DFT results

## Tb$_{7}$NiI$_{12}$ (R-3)
r²SCAN results
remark: 4f levels left out
computed electronic band gap: 0.12 eV

## AuSbTe (C2/c), (111) face
r2SCAN+rVV10 results
surface energy γ: 0.50 J m-2

## LiTaTeO$_{6}$ (R3)
r²SCAN results
lattice thermal conductivity along the a axis at 300 K from the Boltzmann transport equation with r2SCAN: 11.99 W/(m K)
r2SCAN lattice thermal conductivity κ$_{L}$ in the b direction at 300 K from the phonon Boltzmann equation: 11.99 W/(m K)
lattice thermal conductivity along the c axis at 300 K (BTE, r2SCAN): 17.11 W/(m K)
Λ at κ$_{cum}$/κ$_{L}$ = 0.5 (r2SCAN phonon BTE, 300 K): 41.0 nm
average LTC at 300 K excluding isotope scattering, from r2SCAN Boltzmann transport calculations: 13.77 W/(m K)
relative weight of four-phonon processes in the scattering of heat-conducting phonons at 300 K (r2SCAN Boltzmann transport): 6.5 %

## SnTa$_{2}$Se$_{4}$ (Imm2), (010) face
r2SCAN+rVV10 results
surface energy γ: 0.24 J m-2

## Ca$_{5}$Cu$_{2}$ (C2/c)
r²SCAN results
bulk elastic modulus: 27 GPa

## ordered Mg$_{0.5}$Hg$_{0.5}$O (R-3m)
r2SCANh results
magnetization M: 0.00 μB/atom

## LaTiSbO$_{6}$ (P312), temperature: 300
HSE06 results
lattice thermal conductivity along the most conductive direction at 300 K from the Boltzmann transport equation with HSE06: 5.74 W/(m K)
κ$_{L}$,avg (300 K, isotopically pure, BTE, HSE06): 5.31 W/(m K)
four-phonon scattering rate normalized to the total rate for heat-carrying phonons at 300 K (BTE at the HSE06 level): 5.2 %
phonon mean free path at 50% cumulative lattice thermal conductivity at 300 K (BTE, HSE06): 21.1 nm
aa component of the lattice thermal conductivity tensor at 300 K (phonon Boltzmann equation, DFT-HSE06): 5.74 W/(m K)
b-axis lattice thermal conductivity at 300 K (HSE06, phonon BTE): 5.74 W/(m K)

## Hf2Zr3Ge2Sb2 (Cmcm)
r2SCAN+rVV10 results
bulk elastic modulus: 131 GPa

## V$_{3}$Fe$_{4}$Ga (R-3m)
OFR2 results
ΔH$_{f}$: -0.22 eV atom⁻¹

## Pd$_{4}$AuB (C2/m)
r²SCAN results
r2SCAN logarithmically averaged phonon energy ħω_log: 13.2 meV
λ$_{ep}$⟨(ħω)²⟩: 76 meV²

## Sc$_{4}$GeTe$_{4}$ (P-3m1)
r2SCAN+D4 results
ΔH$_{f}$: -1.30 eV atom⁻¹

## YCo2B2C (I4/mmm), (001) surface
r²SCAN results
surface energy γ: 2.07 J m-2

## Ba$_{3}$Sc$_{2}$O$_{6}$ (I4/mmm)
r2SCAN's bands fitted to HSE06's (with spin-orbit coupling) results
energy gap E$_{g}$ of the band structure used, at the HSE06+SOC level: 3.43 eV

## CaGaP (Pnma)
HSE06 results
cell volume per atom: 21.9 Å³/atom

## IrSb$_{2}$ (P2$_{1}$/c)
r²SCAN results
cell volume per atom: 22.4 Å³/atom

## Gd$_{4}$Te$_{7}$ (P-4m2)
r²SCAN results
bulk elastic modulus: 58 GPa

## γ-TiH (P4$_{2}$/mmc)
r²SCAN results
r2SCAN square-wire resistivity ρ (w = 8 nm, T = 300 K, any SOC correction included): 22.2 μΩ·cm
electron Drude lifetime τ$_{D}$ at T = 300 K from r2SCAN, with spin–orbit correction if any: 14.8 fs
phonon-limited electrical resistivity at 77 K from the Ziman formula: 3.57 μΩ·cm
ħω_p (r2SCAN, incl. any SOC correction): 3.27 eV
phonon-limited TCR at 300 K (r2SCAN, including any SOC correction): 0.381 % per K
resistivity along the most resistive direction divided by that along the least resistive (r²SCAN, any spin-orbit correction included): 3.26

## Ge7Si9 (P1)
HSE06 results
computed electronic band gap: 1.07 eV

## Mg$_{2}$InAsN$_{4}$ (Pmn2$_{1}$)
r²SCAN results
lattice thermal conductivity along the a axis at 300 K from the Boltzmann transport equation with r2SCAN: 39.12 W/(m K)
r2SCAN lattice thermal conductivity κ$_{L}$ in the b direction at 300 K from the phonon Boltzmann equation: 30.02 W/(m K)
lattice thermal conductivity along the c axis at 300 K (BTE, r2SCAN): 39.44 W/(m K)
Λ at κ$_{cum}$/κ$_{L}$ = 0.5 (r2SCAN phonon BTE, 300 K): 435.2 nm
average LTC at 300 K excluding isotope scattering, from r2SCAN Boltzmann transport calculations: 36.74 W/(m K)
relative weight of four-phonon processes in the scattering of heat-conducting phonons at 300 K (r2SCAN Boltzmann transport): 2.4 %

## K$_{2}$UO$_{4}$ (I4/mmm)
r²SCAN results
calculated density: 5.08 g/cc
decomposition energy ΔE$_{d}$ (compound minus competing phases): -65 meV/atom
E$_{coh}$: 5.50 eV atom⁻¹

## Li$_{2}$CaBr$_{4}$ (Cmmm)
r²SCAN results
shear modulus G: 12 GPa
E-modulus: 29 GPa

## Th3PN3 (R-3)
HSE06 results
computed electronic band gap: 1.13 eV

## ZrRhSb (F-43m), (110) surface
r²SCAN results
surface energy γ: 1.70 J m-2

## Mg3ZnTe4 (I-42m)
r²SCAN results
ΔH$_{f}$: -0.93 eV atom⁻¹